DFT results

Q: What does HSE06 give for Ir4Cu3Ge2 (space group #164)?
A: The energy of formation is -0.1 eV/atom.

Task: estimate the optB88-vdW result for La4N3 (space group I4/mmm) (remark: doubtful: it includes the strain energy of another functional's geometry).
Answer: energy of formation -1.3 eV/atom

Q: What does optB88-vdW give for AlCa3O4F (space group #140) (remark: doubtful: it includes the strain energy of another functional's geometry)?
A: The energy of formation is -3.5 eV/atom.

Q: What does PET-OMat-S (machine-learned potential) give for Pb4GeSe3Te2 (space group #160)?
A: The energy of formation is -0.4 eV/atom.

Q: What does rVV10 give for Mo3WSe8 (space group #187)?
A: The energy of formation is -0.6 eV/atom.

Q: What does PBEsol give for Cd4CsP2As (space group #123)?
A: The energy of formation is -0.2 eV/atom.

Q: What does r2SCAN give for GaPtV (space group #216)?
A: The energy of formation is -0.5 eV/atom.

Task: estimate the OFR2 result for Yb2ScInO (space group P4/mmm).
Answer: energy of formation -1.7 eV/atom